r2SCAN on HSE06 geometries predicts that a substitutional Co impurity in silicon (charge -1, spin 1, about Cs symmetry, nucleus: Si with 1 Co at 2.31 Å and 3 Si at 2.34 to 2.35 Å, 2.31 Å from the atom with the most spin) has a Voronoi spin population of the atom of 0.096 electrons.